DFT results

With r2SCAN, we obtain for Lu1 Ru2 Sc1 (#225) an energy of formation of -0.50 eV per atom.